A Zn atom (bonded to 4 O; 2.90 Å from the defect) at interstitial H (charge +1; as a hydroxyl; nearest metals Ga at 2.6 Å, In at 2.6 Å, Zn at 2.6 Å, Zn at 2.9 Å and Ga at 3.2 Å) in a-InGaZnO₄ was studied in r2SCAN (remark: such values missed their lab check; a learned potential made the glass; includes a lasting rearrangement of the glass), where its quadrupole coupling C_Q of ⁶⁷Zn equals 25.5 MHz and its field-gradient asymmetry η equals 0.55.

A Zn atom (bonded to 4 O; 3.19 Å from the defect) at interstitial H (charge -1; as H on metal; nearest metals Zn at 1.7 Å, In at 1.9 Å, Zn at 2.3 Å, Zn at 2.9 Å and Ga at 3.1 Å) in amorphous indium gallium zinc oxide with an atomic ratio of In:Ga:Zn = 1:1:2 was studied in r2SCAN (remark: such values missed their lab check; a learned potential made the glass; usually not the lowest form at this charge; includes a lasting rearrangement of the glass), where its quadrupole coupling C_Q of ⁶⁷Zn equals 25.6 MHz and its field-gradient asymmetry η equals 0.58.

Within LAK on r2SCAN geometries, a Zn atom (bonded to 4 O at 1.90 to 2.06 Å) in amorphous indium gallium zinc oxide with an atomic ratio of In:Ga:Zn = 3:1:2 (quenched, defect-free, sample ID 4) (remark: such values missed their lab check; a learned potential made the glass) is found to have a quadrupole coupling C_Q of ⁶⁷Zn of 34.4 MHz.

Within r2SCAN, a Zn atom (bonded to 4 O; 3.47 Å from the defect) at an O vacancy (charge 0; the missing O was bonded to 1 In, 2 Ga and 1 Zn; nearest metals Ga at 1.6 Å, Ga at 1.7 Å, Zn at 1.8 Å, In at 2.8 Å and Ga at 3.2 Å) in amorphous indium gallium zinc oxide with an atomic ratio of In:Ga:Zn = 1:3:6 (remark: such values missed their lab check; a learned potential made the glass) is found to have a quadrupole coupling C_Q of ⁶⁷Zn of 36.7 MHz and a field-gradient asymmetry η of 0.29.

A Zn atom (bonded to 4 O at 1.92 to 2.05 Å) in amorphous indium gallium zinc oxide with an atomic ratio of In:Ga:Zn = 2:1:2 (quenched, defect-free, sample ID 4) was studied in r2SCAN with semicore states (remark: such values missed their lab check; a learned potential made the glass), where its quadrupole coupling C_Q of ⁶⁷Zn equals -16.1 MHz.

A Zn atom (neighbours O at 1.94, 1.96 and 1.97 Å; H at 1.74 Å; nearest metal Zn at 3.03 Å; 1.74 Å from the defect) at an O vacancy holding one H (charge +1; as H on metal; the missing O was bonded to 1 In and 3 Zn; nearest metals Zn at 1.9 Å, In at 2.1 Å, Zn at 2.3 Å, Zn at 2.8 Å and Zn at 3.2 Å) in amorphous In-Zn oxide (In:Zn = 1:3) was studied in LAK on r2SCAN geometries (remark: such values missed their lab check; a learned potential made the glass), where its quadrupole coupling C_Q of ⁶⁷Zn equals 23.1 MHz and its field-gradient asymmetry η equals 0.50.

Within LAK on r2SCAN geometries, a Zn atom (bonded to 4 O; 3.31 Å from the defect) at an O vacancy (charge 0; the missing O was bonded to 2 Ga and 2 Zn; nearest metals Ga at 1.6 Å, Ga at 1.7 Å, Zn at 2.6 Å, Zn at 2.8 Å and Zn at 3.3 Å) in non-crystalline Ga-Zn oxide of metal composition Ga:Zn = 1:2 (remark: such values missed their lab check; a learned potential made the glass; includes a lasting rearrangement of the glass) is found to have a quadrupole coupling C_Q of ⁶⁷Zn of 24.2 MHz.

Within HSE06 on r2SCAN geometries, a Zn atom (bonded to 4 O; 3.28 Å from the defect) at an O vacancy (charge 0; the missing O was bonded to 1 In, 1 Ga and 1 Zn; nearest metals In at 1.9 Å, Zn at 2.0 Å, Ga at 2.0 Å, Zn at 3.2 Å and Zn at 3.3 Å) in amorphous indium gallium zinc oxide with an atomic ratio of In:Ga:Zn = 1:1:4 (remark: such values missed their lab check; a learned potential made the glass; it may ionize in a larger cell; the sign means little, as η is near 1) is found to have a quadrupole coupling C_Q of ⁶⁷Zn of 15.8 MHz.

Within r2SCAN, a Zn atom (bonded to 4 O; 3.08 Å from the defect) at an O vacancy holding one H (charge -1; as H on metal; the missing O was bonded to 2 Ga and 1 Zn; nearest metals Ga at 1.4 Å, Zn at 1.5 Å, Ga at 2.1 Å, Zn at 3.1 Å and Ga at 3.3 Å) in non-crystalline Ga-Zn oxide of metal composition Ga:Zn = 2:1 (remark: such values missed their lab check; a learned potential made the glass; metals trap two of the electrons, and in HSE06 such forms are almost never as stable as charge +1) is found to have a quadrupole coupling C_Q of ⁶⁷Zn of -30.1 MHz and a field-gradient asymmetry η of 0.61.

Within LAK on r2SCAN geometries, a Zn atom (bonded to 4 O; 3.19 Å from the defect) at interstitial H (charge -1; as H on metal; nearest metals Zn at 1.8 Å, In at 2.0 Å, In at 2.1 Å, Zn at 3.2 Å and In at 3.3 Å) in amorphous indium gallium zinc oxide with an atomic ratio of In:Ga:Zn = 10:1:1 (remark: such values missed their lab check; a learned potential made the glass; usually not the lowest form at this charge) is found to have a quadrupole coupling C_Q of ⁶⁷Zn of -6.7 MHz.

Within HSE06 on r2SCAN geometries, a Zn atom (bonded to 4 O; 2.34 Å from the defect) at interstitial H (charge -1; as H on metal; nearest metals Zn at 1.7 Å, Ga at 1.7 Å, Zn at 2.3 Å, Zn at 2.7 Å and Ga at 3.1 Å) in amorphous indium gallium zinc oxide with an atomic ratio of In:Ga:Zn = 4:1:1 (remark: such values missed their lab check; a learned potential made the glass; usually not the lowest form at this charge) is found to have a quadrupole coupling C_Q of ⁶⁷Zn of 21.0 MHz.

Within LAK on r2SCAN geometries, a Zn atom (bonded to 4 O; 2.70 Å from the defect) at interstitial H (charge -1; as a hydroxyl; nearest metals Ga at 2.4 Å, Zn at 2.5 Å, Zn at 2.5 Å, In at 2.5 Å and Zn at 2.6 Å) in amorphous indium gallium zinc oxide with an atomic ratio of In:Ga:Zn = 2:1:3 (remark: such values missed their lab check; a learned potential made the glass; it may ionize in a larger cell; metals trap two of the electrons, and in HSE06 such forms are almost never as stable as charge +1; includes a lasting rearrangement of the glass) is found to have a quadrupole coupling C_Q of ⁶⁷Zn of 19.7 MHz.

A Zn atom (bonded to 5 O; to 4 O without the defect; 3.36 Å from the defect) at an O vacancy holding one H (charge +1; as H on metal; the missing O was bonded to 1 In, 1 Ga and 2 Zn; nearest metals Zn at 1.8 Å, Zn at 2.1 Å, In at 2.5 Å, Ga at 2.9 Å and Zn at 3.4 Å) in amorphous indium gallium zinc oxide with an atomic ratio of In:Ga:Zn = 4:2:3 was studied in r2SCAN (remark: such values missed their lab check; a learned potential made the glass), where its quadrupole coupling C_Q of ⁶⁷Zn equals 43.3 MHz and its field-gradient asymmetry η equals 0.51.

Within LAK on r2SCAN geometries, a Zn atom (bonded to 4 O; 2.93 Å from the defect) at interstitial H (charge -1; as H on metal; nearest metals In at 1.8 Å, In at 1.9 Å, Zn at 2.9 Å, In at 3.0 Å and Zn at 3.4 Å) in non-crystalline In-Zn oxide of metal composition In:Zn = 2:1 (remark: such values missed their lab check; a learned potential made the glass; usually not the lowest form at this charge) is found to have a quadrupole coupling C_Q of ⁶⁷Zn of -17.2 MHz.

A Zn atom (bonded to 4 O; to 5 O without the defect; 2.62 Å from the defect) at an O vacancy holding two H (charge +2; as one H on metal and a hydroxyl; the missing O was bonded to 3 In and 1 Zn; nearest metals In at 2.0 Å, In at 2.5 Å, In at 2.6 Å, Zn at 2.6 Å and In at 3.6 Å) in amorphous indium gallium zinc oxide with an atomic ratio of In:Ga:Zn = 5:1:3 was studied in HSE06 on r2SCAN geometries (remark: such values missed their lab check; a learned potential made the glass), where its quadrupole coupling C_Q of ⁶⁷Zn equals 46.3 MHz.

Within r2SCAN, a Zn atom (bonded to 4 O; 3.64 Å from the defect) at an O vacancy holding one H (charge +1; as H on metal; the missing O was bonded to 1 In and 4 Zn; nearest metals Zn at 1.8 Å, Zn at 2.2 Å, In at 2.2 Å, Zn at 2.6 Å and Zn at 2.7 Å) in non-crystalline In-Zn oxide of metal composition In:Zn = 1:5 (remark: such values missed their lab check; a learned potential made the glass) is found to have a quadrupole coupling C_Q of ⁶⁷Zn of -16.0 MHz and a field-gradient asymmetry η of 0.60.

A Zn atom (bonded to 4 O at 1.91 to 2.03 Å) (the highest in coupling of 3 such) in non-crystalline In-Zn oxide of metal composition In:Zn = 1:1 (quenched, defect-free, sample ID 1) was studied in HSE06 on r2SCAN geometries (remark: such values missed their lab check; a learned potential made the glass; the sign means little, as η is near 1), where its quadrupole coupling C_Q of ⁶⁷Zn equals 15.9 MHz.